First-principles data

Compound  Symmetry  System  Theory  Remark  Result
scandium aluminum nitride (Sc₅Al₂N₇)  R3̄m, No. 166  on the lattice of Sc5Ga2N7  GGA-PBE  -  average nearest-neighbor distance ⟨d_NN⟩ 2.212 Å; average Al-site bond length (6 nearest neighbors) 2.155 Å
Fe2CoNi  P-6m2  +2% biaxial strain in the (11-20) plane, other dimensions held  GGA-PBEsol  -  average nearest-neighbor distance ⟨d_NN⟩ 2.453 Å; shortest center-to-vertex distance in the Fe coordination polyhedron 2.453 Å; longest Fe–neighbour distance in the first coordination sphere 2.538 Å
hexagonal close-packed Re  -  -0.8% uniaxial strain along [1-100]  GGA-PBE  -  DOS within ~0.2 eV of E_F 0.802 states/eV per atom; strain-induced change in total energy 1.407 meV atom⁻¹; uniaxial stress σ (positive in tension) -3.815 GPa
S₅Se₃Zn₈  P3m1, No. 156  +2% uniaxial strain along [1-100]  Stillinger-Weber (force field)  -  volume per atom 21 Å3/atom
Sc5BN6  P3m1  -  PET-OMAD-S (machine-learned potential)  -  volume per atom 13 Å3/atom
Co2Ni2GeSi3  Pm  +0.8% biaxial strain in the (001) plane  GGA-PBE  -  length of lattice vector a 5.313 Å; length of lattice vector b 3.242 Å; lattice constant c 5.807 Å; D_calc 6.510 g/cm^3; average nearest-neighbor distance ⟨d_NN⟩ 2.302 Å; shortest center-to-vertex distance in the Si coordination polyhedron 2.275 Å
Cu4NCl  P-43m  -  GGA-PBEsol  doubtful: the cell is unstable against strain in DFT  elastic constant C11 77.97 GPa; elastic constant C12 84.35 GPa; elastic constant C44 -1.88 GPa
C₂HfSi  P3m1, No. 156  -  GGA-PBEsol  -  formation energy per atom -0.1 eV per atom
zinc phosphide (Zn₃P₂)  Pn3̄m, No. 224  -  rSCAN  -  DOS within ~0.2 eV of E_F 0.084 states/eV per atom
ReS₃SeTi  P3m1, No. 156  -3% biaxial strain in the (0001) plane, other dimensions held  PBE+D3(BJ)  -  maximum site-projected spin moment 0.206 Bohr magnetons; strain-induced change in total energy 19.05 meV atom⁻¹; mean in-plane stress σ_∥ (positive = tensile) -5.162 GPa
CGeSi₂  Pmn2₁, No. 31  -1.5% biaxial strain in the (001) plane  PET-OMAD-S (machine-learned potential)  -  strain-induced change in total energy 4.476 meV atom⁻¹; mean in-plane stress σ_∥ (positive = tensile) -3.309 GPa
scandium aluminum nitride (ScAlN₂)  C2/m, No. 12  -  SevenNet-l3i5 (machine-learned potential)  -  formation energy per atom -1.5 eV per atom